PBEsol run on In₄SeS₄ [I4/m] finished: total magnetic moment per atom = 0.0 μB per atom